Relaxed structures from a DFT study of the reaction Si-O + CH3OH → Si-OCH3 + H-O of one molecule with one Si-O bond in amorphous silicon oxycarbide with 9% C and no H (modelled as Si42C10O64)

They can include metastable forms, forms that only their symmetry keeps from distorting, and reference structures, such as a clean host or a free molecule. Many lattices were held, and may come from another functional. Learned potentials proposed many of the starting structures, and made any amorphous part.

A cell of the film with the gas or its products, at a minimum along the reaction's path (11 C, 4 H, 65 O and 42 Si atoms), relaxed in r2SCAN+rVV10:
122
Lattice="11.4653 -0.0098 0.0348 -0.0104 11.7536 -0.1837 0.0364 -0.1831 11.8966" pbc="T T T"
Si 7.75 1.568 0.014
O 2.382 5.47 0.019
Si 11.361 8.84 0.011
Si 0.962 6.217 0.089
O 1.158 7.825 0.092
Si 8.243 8.672 0.192
Si 5.39 9.452 0.386
O 3.418 0.626 0.457
Si 2.64 3.919 0.489
O 0.296 10.301 0.519
O 9.315 5.419 0.683
Si 5.667 3.935 0.754
O 1.21 3.311 0.978
Si 8.789 3.947 1.111
C 9.884 8.255 1.074
O 4.002 9.204 1.241
C 6.998 9.499 1.337
C 3.989 3.897 1.747
Si 10.063 6.47 1.673
C 0.351 5.862 1.819
C 7.948 1.151 1.859
Si 3.212 0.195 2.016
C 7.112 4.056 1.952
Si 0.44 10.865 2.015
O 11.228 0.566 2.133
Si 0.248 3.944 2.148
O 4.199 6.751 2.074
Si 7.562 11.157 2.156
C 10.022 3.225 2.27
O 2.018 10.964 2.279
O 9.149 10.799 2.354
O 4.623 11.389 2.358
Si 9.863 1.353 2.514
O 6.885 6.839 2.588
Si 3.837 8.262 2.551
Si 9.714 9.295 2.636
O 2.929 1.531 2.832
Si 6.955 8.434 2.843
Si 7.053 2.461 2.919
Si 3.977 5.372 2.893
O 2.24 8.093 3.002
O 11.221 9.769 3.106
Si 4.004 2.664 3.197
O 9.444 6.212 3.171
Si 6.819 5.364 3.271
Si 1.321 6.704 3.267
O 5.524 2.101 3.37
O 8.47 8.699 3.544
O 0.923 3.526 3.588
O 6.801 11.253 3.641
O 5.306 5.008 3.737
C 5.327 8.919 3.678
Si 5.241 10.752 3.708
Si 9.535 3.136 4.088
C 2.575 5.648 4.114
O 9.993 1.547 4.195
O 7.912 2.892 4.254
O 0.137 6.78 4.418
O 3.356 3.147 4.634
Si 10.175 6.015 4.619
Si 1.974 4.021 4.716
O 7.511 5.442 4.742
O 10.123 4.39 4.942
O 4.248 11.189 4.92
O 4.708 6.936 5.287
Si 5.583 8.252 5.381
Si 3.194 6.549 5.597
O 9.431 6.741 5.843
O 7.052 7.784 5.869
Si 7.852 6.384 6.009
O 2.265 7.847 6
O 1.221 4.026 6.17
Si 4.201 10.61 6.439
O 5.058 9.243 6.527
H 8.556 11.299 6.629
H 9.284 1.191 6.844
O 3.479 5.698 6.961
O 2.74 10.234 7.031
H 10.299 11.508 6.968
C 9.321 0.189 7.271
Si 2.069 8.775 7.344
O 5.052 -0.071 7.443
O 7.627 5.574 7.376
Si 0.995 4.362 7.746
O 0.539 9.041 7.785
O 1.346 5.907 8.166
O 10.945 4.393 8.372
Si 2.913 6.291 8.369
O 2.918 7.913 8.491
O 2.012 3.399 8.581
O 10.436 7.114 8.65
O 9.506 9.728 8.635
O 9.066 0.322 8.706
Si 5.833 -0.017 8.832
H 8.389 1.028 8.824
O 6.684 1.379 8.842
Si 10.745 8.695 8.821
O 6.911 10.572 8.928
O 4.655 3.011 8.99
Si 7.563 5.29 8.964
O 7.093 3.803 9.341
Si 10.532 5.66 9.38
Si 3.309 3.71 9.508
O 3.539 5.347 9.517
O 6.468 6.337 9.542
Si 8.43 10.617 9.623
Si 6.07 2.634 9.698
O 8.983 5.383 9.719
O 4.609 0.212 9.887
O 11.204 8.883 10.346
O 11.468 5.662 10.744
O 8.441 9.426 10.798
O 8.286 0.159 10.96
O 3.106 3.055 10.979
Si 6.212 6.593 11.12
O 5.336 7.963 11.279
Si 4.832 0.466 11.476
C 5.982 2.058 11.539
O 5.487 10.76 11.648
O 8.694 2.755 11.714
O 5.695 5.151 11.736
O 7.639 7.034 11.747

A cell of the film with the gas or its products, at a minimum along the reaction's path (11 C, 4 H, 65 O and 42 Si atoms), relaxed in r2SCAN+rVV10:
122
Lattice="11.4653 -0.0098 0.0348 -0.0104 11.7536 -0.1837 0.0364 -0.1831 11.8966" pbc="T T T"
O 7.562 7.078 -0.052
Si 7.787 1.514 0.003
O 2.365 5.42 0.03
Si 11.357 8.795 0.043
Si 0.947 6.168 0.093
O 1.149 7.777 0.093
Si 8.213 8.527 0.27
Si 5.391 9.393 0.402
O 3.444 0.572 0.466
Si 2.631 3.874 0.52
O 0.317 10.24 0.552
O 9.346 5.333 0.697
Si 5.673 3.868 0.78
O 1.207 3.262 1.012
C 9.883 8.186 1.089
Si 8.823 3.87 1.176
O 3.999 9.159 1.248
C 6.99 9.425 1.363
Si 10.07 6.403 1.681
C 7.957 1.083 1.837
C 3.991 3.856 1.772
C 0.352 5.806 1.833
Si 3.221 0.152 2.029
C 7.121 3.999 1.976
Si 0.44 10.834 2.037
O 11.231 0.526 2.095
O 4.207 6.71 2.094
Si 0.232 3.872 2.199
Si 7.578 11.098 2.154
O 9.16 10.718 2.296
O 2.021 10.932 2.301
C 10.018 3.166 2.371
O 4.634 11.336 2.36
Si 9.879 1.333 2.514
Si 3.84 8.222 2.564
O 6.876 6.79 2.654
Si 9.72 9.237 2.654
O 2.944 1.486 2.849
Si 7.074 2.393 2.932
Si 3.983 5.334 2.921
Si 6.951 8.386 2.886
O 2.244 8.057 3.006
O 11.221 9.73 3.125
Si 4.016 2.621 3.217
O 9.417 6.223 3.165
Si 6.828 5.298 3.301
Si 1.315 6.674 3.265
O 5.53 2.044 3.365
O 0.959 3.455 3.616
O 8.468 8.672 3.573
O 6.819 11.204 3.639
C 5.32 8.882 3.7
Si 5.255 10.715 3.713
O 5.307 4.967 3.769
C 2.564 5.623 4.136
O 9.979 1.35 4.174
O 7.892 2.757 4.297
Si 9.54 2.953 4.393
O 0.124 6.812 4.397
Si 10.175 6.014 4.593
O 3.377 3.115 4.658
Si 1.991 3.987 4.733
O 7.528 5.351 4.77
O 10.191 4.416 4.873
O 4.269 11.166 4.926
O 4.669 6.911 5.316
Si 5.568 8.211 5.399
Si 3.151 6.544 5.622
O 9.425 6.716 5.837
O 7.032 7.716 5.872
Si 7.856 6.33 6.011
O 2.226 7.849 6.032
O 9.594 2.626 6.248
O 1.243 4.014 6.197
H 8.449 0.926 6.436
Si 4.221 10.59 6.444
O 5.059 9.211 6.546
H 10.189 0.709 6.807
H 9.879 3.338 6.85
C 9.323 1.362 6.918
O 3.426 5.708 7.001
O 2.752 10.242 7.035
O 5.089 -0.097 7.438
O 7.639 5.534 7.391
Si 2.052 8.802 7.363
Si 1.01 4.387 7.759
O 0.529 9.123 7.822
H 9.108 1.585 7.963
O 1.313 5.934 8.219
O 10.912 4.45 8.292
Si 2.888 6.317 8.413
O 2.887 7.94 8.521
O 2.002 3.432 8.629
O 10.386 7.224 8.654
Si 5.861 -0.01 8.827
O 6.693 1.371 8.84
O 9.555 9.986 8.75
Si 10.734 8.807 8.859
O 6.946 10.571 8.93
O 4.675 3.047 9.025
Si 7.571 5.272 8.983
Si 10.537 5.736 9.344
O 7.138 3.782 9.383
Si 3.319 3.727 9.548
O 3.528 5.371 9.552
O 6.47 6.304 9.57
Si 6.096 2.612 9.705
O 9.002 5.42 9.705
Si 8.335 10.463 9.79
O 4.63 0.16 9.889
O 11.167 8.896 10.391
O 11.467 5.669 10.71
O 8.331 9.205 10.799
O 8.39 0.106 10.892
O 3.113 3.031 11.001
Si 6.185 6.513 11.152
O 5.336 7.901 11.297
Si 4.855 0.41 11.479
C 6.011 1.997 11.537
O 5.519 10.697 11.644
O 8.736 2.692 11.749
O 5.658 5.065 11.734

A cell of the film after the reaction (11 C, 4 H, 65 O and 42 Si atoms), relaxed in r2SCAN+rVV10:
122
Lattice="11.4653 -0.0098 0.0348 -0.0104 11.7536 -0.1837 0.0364 -0.1831 11.8966" pbc="T T T"
O 1.043 7.853 -0.118
O 2.39 5.538 -0.016
Si 0.943 6.239 0.041
Si 8.179 8.686 0.121
Si 7.653 1.767 0.161
Si 5.363 9.48 0.342
O 0.192 10.355 0.294
O 3.415 0.694 0.382
Si 2.619 3.976 0.448
Si 5.617 3.988 0.746
O 9.284 5.523 0.678
O 1.171 3.399 0.929
C 9.828 8.329 0.978
Si 8.741 4.075 1.146
O 3.984 9.216 1.199
C 6.978 9.559 1.275
Si 10.053 6.57 1.645
C 3.951 3.934 1.728
C 0.343 5.955 1.785
Si 0.361 10.936 1.796
Si 3.169 0.248 1.926
O 11.134 0.636 1.983
C 7.888 1.281 1.952
C 7.06 4.138 1.973
Si 0.217 4.027 2.11
O 4.177 6.777 2.056
O 1.936 11.025 2.057
Si 7.508 11.25 2.127
C 9.987 3.327 2.263
O 9.094 10.888 2.301
O 4.545 11.42 2.331
Si 9.818 1.449 2.486
Si 3.832 8.295 2.524
Si 9.67 9.383 2.533
O 6.85 6.91 2.577
O 2.887 1.565 2.776
Si 6.937 8.508 2.799
Si 3.945 5.399 2.872
O 11.199 9.842 2.923
Si 7.018 2.564 2.994
O 2.237 8.146 2.977
O 9.446 6.323 3.149
Si 3.963 2.692 3.168
Si 1.313 6.768 3.244
Si 6.77 5.446 3.273
O 5.485 2.162 3.397
O 0.897 3.58 3.535
O 8.459 8.775 3.477
C 5.304 8.969 3.642
O 6.734 11.296 3.607
O 5.265 5.051 3.737
Si 5.175 10.797 3.682
Si 9.532 3.221 4.09
C 2.547 5.677 4.086
O 10.003 1.632 4.161
O 7.909 2.999 4.303
O 0.138 6.866 4.398
O 3.316 3.166 4.601
Si 10.173 6.111 4.595
Si 1.941 4.042 4.68
O 7.49 5.54 4.727
O 10.128 4.488 4.923
O 4.176 11.206 4.905
O 4.726 6.969 5.248
Si 5.573 8.304 5.347
Si 3.22 6.552 5.55
O 9.427 6.84 5.815
O 7.045 7.869 5.856
Si 7.853 6.473 5.995
O 2.297 7.848 5.955
O 1.198 3.957 6.132
Si 4.165 10.638 6.432
O 5.019 9.27 6.497
O 3.508 5.674 6.89
O 2.722 10.217 7.065
Si 2.08 8.729 7.316
O 5.044 -0.035 7.407
H 8.923 0.389 7.389
O 7.656 5.644 7.356
H 10.501 11.326 7.356
Si 1.036 4.209 7.727
O 0.513 8.916 7.694
C 9.781 0.21 8.045
O 1.394 5.741 8.15
O 9.249 8.98 8.17
H 10.236 1.166 8.31
Si 2.934 6.203 8.316
O 11.013 4.143 8.425
O 2.1 3.255 8.502
O 10.62 6.791 8.529
O 2.888 7.828 8.46
Si 10.712 8.377 8.613
O 6.89 10.419 8.675
Si 5.891 -0.05 8.769
O 6.788 1.291 8.904
Si 7.568 5.283 8.928
O 4.687 2.882 8.976
Si 8.401 9.993 9.142
O 9.35 11.342 9.096
O 7.061 3.799 9.241
O 3.606 5.26 9.44
Si 10.566 5.422 9.385
Si 3.358 3.625 9.46
O 6.496 6.346 9.524
Si 6.129 2.579 9.668
O 8.992 5.3 9.694
O 4.68 0.167 9.848
O 10.942 8.817 10.155
H 8.774 0.31 10.467
O 8.312 9.313 10.607
O 11.463 5.5 10.758
O 3.086 3.077 10.959
Si 6.17 6.611 11.087
O 5.314 8.001 11.213
O 8.226 0.285 11.3
Si 4.845 0.5 11.43
C 5.94 2.13 11.544
O 5.465 10.795 11.644
O 8.608 2.914 11.741
O 5.638 5.186 11.71
Si 11.281 8.69 11.724
O 7.576 7.036 11.761

A cell of the film with the gas or its products, at a minimum along the reaction's path (11 C, 4 H, 65 O and 42 Si atoms), relaxed in r2SCAN+rVV10:
122
Lattice="11.4653 -0.0098 0.0348 -0.0104 11.7536 -0.1837 0.0364 -0.1831 11.8966" pbc="T T T"
O 1.045 7.855 -0.057
Si 0.855 6.246 -0.049
Si 8.144 8.708 0.062
O 3.319 0.646 0.3
Si 2.531 3.95 0.348
Si 5.288 9.484 0.252
O 0.176 10.335 0.359
O 9.206 5.456 0.546
Si 5.561 3.968 0.608
O 1.098 3.344 0.834
C 9.78 8.285 0.941
Si 8.679 3.985 0.978
O 3.898 9.232 1.103
C 6.895 9.527 1.202
Si 9.957 6.502 1.539
C 3.882 3.93 1.603
C 7.84 1.183 1.716
C 0.245 5.894 1.681
C 7.002 4.088 1.812
Si 3.107 0.223 1.86
O 4.094 6.78 1.937
Si 0.329 10.9 1.856
O 11.116 0.601 1.972
Si 0.138 3.975 2.008
Si 7.453 11.191 2.019
C 9.912 3.259 2.131
O 1.906 10.996 2.113
O 9.041 10.833 2.22
O 4.51 11.416 2.222
Si 9.753 1.386 2.37
Si 3.734 8.291 2.414
O 6.781 6.869 2.45
Si 9.609 9.33 2.499
O 2.82 1.562 2.671
Si 6.852 8.464 2.708
Si 6.945 2.491 2.778
Si 3.871 5.4 2.753
O 2.136 8.121 2.865
Si 3.896 2.691 3.046
O 9.338 6.238 3.036
O 11.12 9.808 2.956
Si 6.711 5.393 3.132
Si 1.215 6.734 3.13
O 5.415 2.128 3.223
O 0.814 3.554 3.445
O 8.368 8.729 3.407
C 5.222 8.949 3.54
O 6.689 11.287 3.499
O 5.198 5.033 3.597
Si 5.131 10.782 3.572
O 9.891 1.576 4.049
Si 9.426 3.163 3.951
C 2.467 5.675 3.976
O 7.804 2.921 4.112
O 0.031 6.806 4.282
O 3.247 3.169 4.485
Si 10.068 6.041 4.483
Si 1.868 4.046 4.571
O 7.404 5.468 4.603
O 10.017 4.416 4.807
O 4.136 11.208 4.787
O 4.602 6.958 5.136
Si 5.475 8.277 5.242
Si 3.089 6.577 5.457
O 9.324 6.767 5.706
O 6.944 7.809 5.728
Si 7.745 6.411 5.869
O 2.162 7.877 5.863
O 1.116 4.043 6.028
Si 4.101 10.631 6.308
O 4.935 9.251 6.393
O 3.377 5.73 6.823
O 2.634 10.265 6.904
O 7.522 5.601 7.237
Si 1.963 8.804 7.207
O 4.972 -0.06 7.299
Si 0.896 4.384 7.602
O 0.426 9.065 7.643
H 10.048 1.923 7.777
H 9.717 11.472 7.76
O 1.239 5.928 8.02
O 10.847 4.399 8.24
Si 2.804 6.318 8.23
O 1.903 3.416 8.441
O 2.802 7.939 8.357
O 10.34 7.111 8.496
O 9.366 9.695 8.464
O 9.201 0.231 8.579
Si 5.772 0.031 8.677
O 6.586 1.425 8.687
Si 10.63 8.691 8.669
C 9.7 1.589 8.754
O 4.543 3.041 8.849
Si 7.452 5.324 8.825
O 6.854 10.625 8.787
H 8.875 2.213 9.079
O 6.969 3.85 9.218
Si 10.429 5.668 9.243
Si 3.201 3.736 9.368
O 3.424 5.373 9.379
O 6.368 6.383 9.399
H 10.508 1.596 9.488
Si 5.965 2.654 9.542
Si 8.341 10.663 9.511
O 8.879 5.393 9.577
O 4.534 0.223 9.737
O 11.08 8.898 10.195
O 11.363 5.677 10.607
O 8.377 9.483 10.686
O 8.201 0.214 10.819
O 2.988 3.083 10.838
Si 6.111 6.631 10.978
O 5.234 7.999 11.14
Si 4.738 0.491 11.323
C 5.875 2.092 11.393
O 5.398 10.792 11.519
O 8.587 2.795 11.579
O 5.595 5.19 11.598
O 7.542 7.077 11.594
Si 7.675 1.427 11.77
O 2.312 5.319 11.778
Si 11.282 8.684 11.76

A cell of the film with the gas or its products, at a minimum along the reaction's path (11 C, 4 H, 65 O and 42 Si atoms), relaxed in r2SCAN+rVV10:
122
Lattice="11.4653 -0.0098 0.0348 -0.0104 11.7536 -0.1837 0.0364 -0.1831 11.8966" pbc="T T T"
Si 0.827 6.273 -0.071
O 1.029 7.884 -0.032
Si 8.071 8.588 0.121
O 3.31 0.608 0.295
Si 2.506 3.955 0.328
Si 5.262 9.473 0.256
O 0.133 10.333 0.403
O 9.207 5.418 0.522
Si 5.527 3.942 0.596
O 1.074 3.336 0.805
C 9.741 8.255 0.946
Si 8.668 3.952 0.953
O 3.869 9.24 1.103
C 6.864 9.498 1.223
Si 9.938 6.466 1.529
C 3.852 3.926 1.591
C 7.832 1.145 1.682
C 0.222 5.885 1.658
C 6.983 4.072 1.782
Si 3.09 0.201 1.86
O 4.081 6.783 1.924
Si 0.313 10.879 1.899
O 11.117 0.585 2.018
Si 0.122 3.963 1.987
Si 7.438 11.163 2.022
C 9.895 3.237 2.122
O 1.895 10.973 2.138
O 9.025 10.805 2.221
O 4.496 11.406 2.224
Si 9.745 1.37 2.373
Si 3.703 8.288 2.409
O 6.754 6.854 2.489
Si 9.584 9.302 2.514
O 2.797 1.55 2.651
Si 6.923 2.468 2.739
Si 3.849 5.402 2.742
Si 6.817 8.447 2.74
O 2.103 8.117 2.845
Si 3.869 2.687 3.023
O 9.305 6.203 3.021
O 11.094 9.773 2.981
Si 6.692 5.365 3.132
Si 1.182 6.726 3.105
O 5.39 2.115 3.182
O 0.806 3.549 3.418
O 8.341 8.712 3.424
O 6.669 11.276 3.497
O 5.174 5.022 3.587
C 5.186 8.941 3.551
Si 5.109 10.772 3.576
Si 9.401 3.146 3.944
C 2.439 5.683 3.949
O 9.869 1.562 4.053
O 7.777 2.891 4.077
O 11.459 6.789 4.29
O 3.229 3.169 4.46
Si 10.04 6.02 4.472
Si 1.852 4.057 4.552
O 7.38 5.417 4.607
O 9.996 4.396 4.797
O 4.11 11.195 4.79
O 4.532 6.96 5.146
Si 5.432 8.257 5.249
Si 3.008 6.595 5.45
O 9.288 6.743 5.693
O 6.904 7.773 5.705
O 2.083 7.911 5.841
Si 7.711 6.378 5.864
O 1.128 4.058 5.994
Si 4.084 10.618 6.313
O 4.93 9.247 6.407
H 0.436 1.836 6.706
O 3.267 5.747 6.807
O 2.625 10.257 6.924
O 7.475 5.603 7.246
Si 1.877 8.822 7.199
O 4.952 -0.051 7.284
O 11.322 2.386 7.278
Si 0.682 4.141 7.591
O 0.36 9.227 7.626
H 10.325 0.678 7.9
O 1.081 5.763 7.991
Si 2.603 6.248 8.2
C 10.711 1.596 8.345
O 10.655 4.477 8.27
O 2.58 7.878 8.362
O 1.857 3.358 8.471
O 10.278 7.303 8.48
O 9.417 10.057 8.602
Si 5.738 0.058 8.664
O 6.579 1.435 8.678
H 9.903 2.205 8.745
Si 10.6 8.88 8.695
Si 7.433 5.365 8.844
O 6.808 10.629 8.784
O 4.55 3.085 8.854
H 11.456 1.38 9.115
Si 10.395 5.82 9.197
O 7.013 3.868 9.257
Si 3.163 3.733 9.353
O 3.323 5.371 9.351
O 6.301 6.383 9.411
Si 5.976 2.682 9.532
O 8.834 5.607 9.592
Si 8.196 10.521 9.637
O 4.506 0.219 9.728
O 11.045 8.976 10.229
O 11.322 5.806 10.577
O 8.265 0.165 10.738
O 8.198 9.268 10.653
O 2.995 3.079 10.835
Si 6.028 6.594 10.989
O 5.195 7.992 11.145
Si 4.726 0.476 11.315
C 5.879 2.061 11.374
O 5.409 10.778 11.504
O 8.601 2.749 11.553
O 5.498 5.145 11.569
Si 7.685 1.389 11.731
O 7.437 6.967 11.703
O 2.272 5.321 11.756
Si 11.253 8.69 11.782

A cell of the film with the gas or its products, at a minimum along the reaction's path (11 C, 4 H, 65 O and 42 Si atoms), relaxed in r2SCAN+rVV10:
122
Lattice="11.4653 -0.0098 0.0348 -0.0104 11.7536 -0.1837 0.0364 -0.1831 11.8966" pbc="T T T"
Si 0.843 6.273 -0.083
Si 7.508 1.788 0.018
Si 8.074 8.756 0.028
Si 5.226 9.571 0.218
O 0.135 10.374 0.2
O 3.254 0.81 0.34
Si 2.53 4.022 0.343
O 9.182 5.554 0.55
Si 5.524 4.064 0.639
O 1.088 3.435 0.822
C 9.727 8.369 0.862
Si 8.657 4.094 1.003
O 3.859 9.292 1.086
C 6.846 9.632 1.156
Si 9.953 6.605 1.52
C 3.862 3.99 1.622
C 0.249 6.001 1.665
Si 0.272 10.965 1.698
O 11.043 0.665 1.835
C 7.797 1.312 1.799
C 6.981 4.185 1.845
Si 3.056 0.321 1.876
O 4.079 6.846 1.925
Si 0.134 4.075 1.995
O 1.837 11.083 2.009
Si 7.413 11.294 2.01
C 9.906 3.359 2.126
O 9 10.924 2.148
O 4.456 11.482 2.213
Si 9.736 1.486 2.343
O 6.763 6.963 2.439
Si 3.722 8.358 2.403
Si 9.572 9.421 2.414
O 2.797 1.624 2.749
Si 3.861 5.468 2.747
Si 6.822 8.562 2.671
O 2.127 8.208 2.849
O 11.092 9.883 2.824
Si 6.934 2.607 2.855
O 9.356 6.362 3.029
Si 3.884 2.761 3.08
Si 6.699 5.502 3.148
Si 1.225 6.819 3.127
O 5.406 2.217 3.278
O 8.345 8.831 3.342
O 0.827 3.649 3.422
C 5.196 9.019 3.524
O 6.652 11.347 3.49
O 5.187 5.131 3.606
Si 5.093 10.85 3.557
O 9.918 1.655 4.015
Si 9.448 3.245 3.955
C 2.48 5.75 3.966
O 7.828 3.025 4.165
O 0.055 6.893 4.281
O 3.253 3.259 4.511
Si 10.092 6.131 4.472
Si 1.867 4.12 4.571
O 7.411 5.58 4.603
O 10.05 4.506 4.783
O 4.117 11.293 4.781
O 4.69 7.029 5.203
Si 5.526 8.374 5.232
Si 3.178 6.588 5.442
O 9.361 6.836 5.705
O 7.011 7.935 5.684
Si 7.78 6.526 5.868
O 2.27 7.89 5.853
O 1.113 4.048 6.016
Si 4.136 10.724 6.302
O 5.061 9.406 6.367
O 3.446 5.661 6.758
O 2.726 10.262 6.947
O 7.534 5.718 7.236
Si 2.141 8.766 7.23
O 4.913 0.099 7.305
Si 0.952 4.314 7.608
O 0.644 8.958 7.734
O 9.462 9.007 7.656
H 9.331 9.973 7.682
O 1.353 5.838 8.03
Si 2.914 6.239 8.186
H 10.748 0.64 8.273
O 10.924 4.246 8.289
O 3.006 7.856 8.317
O 1.984 3.335 8.401
O 10.593 6.877 8.47
Si 10.73 8.464 8.478
Si 5.623 0.151 8.726
O 6.613 1.43 8.801
O 4.584 3.006 8.849
Si 7.466 5.391 8.813
O 9.142 11.298 8.754
H 9.409 1.615 8.945
O 6.575 10.664 8.954
C 10 0.703 9.066
O 6.971 3.913 9.181
Si 10.476 5.5 9.277
Si 3.241 3.695 9.358
O 3.521 5.319 9.356
O 6.373 6.434 9.403
Si 6.004 2.72 9.58
O 8.897 5.406 9.565
O 4.385 0.404 9.761
Si 7.968 10.858 9.787
H 10.501 0.707 10.039
O 10.793 8.939 10.036
O 8.239 9.47 10.571
O 11.366 5.493 10.657
O 2.992 3.121 10.851
Si 6.058 6.695 10.967
O 7.938 0.287 11.073
O 5.197 8.08 11.105
Si 4.65 0.623 11.346
C 5.814 2.218 11.446
O 5.273 10.89 11.499
O 8.522 2.896 11.609
O 5.544 5.267 11.608
O 7.478 7.119 11.614
O 0.955 7.699 11.608
Si 11.17 8.739 11.585
O 2.334 5.398 11.774

A cell of the film after the reaction (11 C, 4 H, 65 O and 42 Si atoms), relaxed in r2SCAN+rVV10:
122
Lattice="11.4653 -0.0098 0.0348 -0.0104 11.7536 -0.1837 0.0364 -0.1831 11.8966" pbc="T T T"
Si 0.834 6.284 -0.09
Si 7.502 1.797 0.011
Si 8.064 8.762 0.028
Si 5.219 9.58 0.213
O 0.116 10.387 0.192
O 3.249 0.817 0.33
Si 2.521 4.033 0.335
O 9.175 5.564 0.541
Si 5.516 4.072 0.632
O 1.078 3.446 0.814
C 9.718 8.377 0.857
Si 8.649 4.104 0.995
O 3.851 9.302 1.081
C 6.837 9.639 1.154
Si 9.945 6.614 1.514
C 3.852 3.999 1.613
C 0.241 6.012 1.658
Si 0.262 10.976 1.691
O 11.034 0.676 1.829
C 7.79 1.321 1.793
C 6.973 4.195 1.837
Si 3.047 0.329 1.866
O 4.071 6.856 1.919
Si 0.125 4.085 1.988
O 1.827 11.092 1.995
Si 7.404 11.303 2.005
C 9.897 3.37 2.12
O 8.992 10.932 2.142
O 4.446 11.491 2.208
Si 9.727 1.498 2.336
O 6.753 6.973 2.435
Si 3.714 8.367 2.398
Si 9.564 9.43 2.41
O 2.788 1.633 2.738
Si 3.852 5.476 2.739
Si 6.813 8.571 2.669
Si 6.925 2.618 2.847
O 2.119 8.217 2.843
O 11.085 9.894 2.818
O 9.346 6.368 3.021
Si 3.874 2.77 3.071
Si 6.69 5.511 3.142
Si 1.216 6.829 3.12
O 5.396 2.227 3.265
O 8.338 8.839 3.339
O 0.818 3.658 3.414
C 5.186 9.028 3.52
O 6.642 11.357 3.484
O 5.178 5.137 3.597
Si 5.083 10.86 3.552
Si 9.439 3.256 3.949
O 9.909 1.667 4.008
C 2.471 5.759 3.959
O 7.818 3.037 4.157
O 0.045 6.904 4.274
O 3.244 3.266 4.503
Si 10.082 6.141 4.465
Si 1.858 4.128 4.563
O 7.4 5.59 4.598
O 10.042 4.516 4.778
O 4.108 11.302 4.776
O 4.684 7.033 5.194
Si 5.515 8.381 5.226
Si 3.17 6.596 5.433
O 9.351 6.846 5.697
O 7 7.946 5.679
O 2.267 7.902 5.845
Si 7.77 6.536 5.863
O 1.105 4.057 6.008
Si 4.127 10.733 6.297
O 5.043 9.408 6.362
O 3.436 5.667 6.749
O 2.717 10.274 6.945
O 7.526 5.728 7.23
Si 2.139 8.774 7.224
O 4.91 0.104 7.298
Si 0.943 4.324 7.601
O 9.466 9.018 7.639
O 0.643 8.961 7.732
H 9.317 9.982 7.686
O 1.346 5.847 8.024
Si 2.908 6.246 8.178
O 10.915 4.257 8.282
O 3.005 7.862 8.309
O 1.974 3.343 8.393
H 10.977 0.336 8.468
O 10.585 6.886 8.469
Si 10.725 8.472 8.47
Si 5.623 0.161 8.717
O 9.128 11.308 8.746
O 6.608 1.441 8.795
O 4.574 3.01 8.842
Si 7.457 5.402 8.808
O 6.578 10.674 8.941
C 10.203 0.481 9.225
H 9.822 1.505 9.175
O 6.957 3.926 9.175
O 3.516 5.325 9.347
Si 10.467 5.507 9.272
Si 3.232 3.701 9.35
O 6.366 6.448 9.397
Si 5.996 2.728 9.572
O 8.888 5.414 9.56
O 4.384 0.407 9.753
Si 7.963 10.864 9.785
O 10.784 8.959 10.026
H 10.628 0.285 10.215
O 8.231 9.478 10.574
O 11.357 5.5 10.651
O 2.981 3.129 10.844
Si 6.049 6.704 10.961
O 7.936 0.292 11.072
O 5.189 8.09 11.1
Si 4.646 0.63 11.337
C 5.807 2.226 11.439
O 5.27 10.898 11.493
O 8.516 2.905 11.603
O 5.533 5.275 11.6
O 7.468 7.126 11.613
O 0.942 7.71 11.599
Si 11.157 8.75 11.577
O 2.325 5.41 11.765
